Ba5SrTe2O12 (I41/a) by r2SCAN+rVV10 => ΔE_f -2.57 eV/atom
Tl2HgS4 (P-42m) by r2SCAN+rVV10 => ΔE_f -0.19 eV/atom
LiNbO3-type FeInO3 (R3c) by r2SCAN+U => ΔE_f -1.79 eV/atom
KSbSe2 (C2/c) by r2SCAN+rVV10 => ΔE_f -0.81 eV/atom
NiIn2O4 (P4122) by r2SCAN+U => ΔE_f -1.70 eV/atom
Nd2NiRh3Ge4 (P-4m2) by r2SCAN => ΔE_f -0.88 eV/atom
antimony(III) bromide (R-3c) by r2SCAN => ΔE_f -0.62 eV/atom; vs measured: SbBr3 (orthorhombic): formation enthalpy = -259.4 kJ/mol (298 K)
cubic dysprosium digermanate by r2SCAN => ΔE_f -2.87 eV/atom
Cd2TeSe (P-4m2) by r2SCAN+rVV10 => ΔE_f -0.61 eV/atom
Hf3V4O16 (P-1), non-spin-polarized by r2SCAN+U => ΔE_f -2.88 eV/atom
CsPt9CuSiAs2 (Pmma) by r2SCAN => ΔE_f -0.42 eV/atom
Mg4HfN4 (I-4) by r2SCAN => ΔE_f -0.98 eV/atom
Mg6BeB2 (P31m) by PBEsol => ΔE_f 0.07 eV/atom
TmOsH5 (Cmcm) by r2SCAN => ΔE_f -0.49 eV/atom
PO2Cl (Pna21) by HSE06 => ΔE_f -1.65 eV/atom
Ag2PtRh6Ir3Sb9Te15 (P3) by r2SCAN+rVV10 => ΔE_f -0.43 eV/atom